Simulation summary

formula	symmetry	functional	volume [Å³/atom]
F6 Rb2 S1	R3m	r2SCAN	17.3
Si1 Ti2	Fm3̄m	PBE	17.7